Calculated properties

compound	system	method	remark	result
clean (110) surface of NiAl	Ge atom (in Cl3Ge; bonded to 3 Cl, and to Ni of the surface) of reacted GeCl4 (split into Cl3Ge (on Al and Ni) and Cl (on Al and Ni)), coverage = 1.08/nm2	RPBE ΔSCF on r2SCAN+rVV10 geometries	not checked against measurements; a 3p hole stands in for the 3d one; other products may be lower	Ge 3d5/2 binding energy shift relative to Ge bonded to 4 Cl in gas-phase GeCl₄, with the work function of the adsorbate-free surface added -4.07 eV
clean (111) surface of copper	Ge atom (in GeH3; bonded to 3 H, and to 3 Cu of the surface) of reacted GeH4 (split into GeH3 (on Cu) and H (on Cu)), coverage = 1.14/nm2	PBEsol ΔSCF on r2SCAN+rVV10 geometries	not checked against measurements; a 3p hole stands in for the 3d one; other products may be lower	Ge 3d5/2 binding energy shift relative to Ge bonded to 4 H in gas-phase GeH₄, with the work function of the adsorbate-free surface added -2.59 eV
Si0.5Ge0.5(100)-(2×1), with one H on each dimer atom	Ge atom (in Cl3Ge; bonded to 3 Cl, and to Ge of the surface) of reacted GeCl4 (split into Cl3Ge (on Ge) and Cl (on Si)), coverage 0.82 per nm²	r2SCAN ΔSCF on r2SCAN+rVV10 geometries	not checked against measurements; one random arrangement of the alloy; a 3p hole stands in for the 3d one; other products may be lower	Ge 3d5/2 XPS peak shift in binding energy, referenced to Ge with 4 bonded Cl neighbours in GeCl₄ vapour -3.54 eV; initial-state term of ΔE_B(Ge 3d5/2) relative to Ge attached to 4 Cl in GeCl₄ gas -1.54 eV; screening contribution to the Ge 3d5/2 binding energy shift with respect to Ge bound to 4 Cl atoms in gaseous GeCl₄ -2.00 eV
hydroxylated (0001) surface of α-Al₂O₃ with a bridging OH density of 15.3 nm⁻²	Ge atom (bonded to 4 F, and to O of the surface) of intact adsorbed GeF4, coverage = 0.73/nm2	r2SCAN ΔSCF on r2SCAN+rVV10 geometries	not checked against measurements; a 3p hole stands in for the 3d one; less sure, as electrons probably drifted into a level that the hole pulls down	Ge 3d5/2 XPS peak shift in binding energy, referenced to Ge with 4 bonded F neighbours in GeF₄ vapour -3.74 eV; screening contribution to the Ge 3d5/2 binding energy shift with respect to Ge bound to 4 F atoms in gaseous GeF₄ -1.59 eV
Si(100)-(2×1), with one H on each dimer atom	Ge atom (in Cl3Ge; bonded to 3 Cl, and to Si of the surface) of reacted GeCl4 (split into Cl3Ge (on Si) and Cl (on Si)), coverage 0.85 per nm²	HSE06 ΔSCF on r2SCAN+rVV10 geometries	not checked against measurements; a 3p hole stands in for the 3d one; other products may be lower	Ge 3d5/2 XPS peak shift in binding energy, referenced to Ge with 4 bonded Cl neighbours in GeCl₄ vapour -3.39 eV
α-cristobalite SiO2(101) with 4.9 single silanols per nm²	Ge atom (bonded to 2 H, and to O of the surface) of intact adsorbed GeH2, coverage 0.61 per nm²	HSE06 ΔSCF on r2SCAN+rVV10 geometries	not checked against measurements; a 3p hole stands in for the 3d one; at best metastable, as a reacted form is lower	Ge 3d5/2 XPS peak shift in binding energy, referenced to Ge with 2 bonded H neighbours in GeH₂ vapour -1.72 eV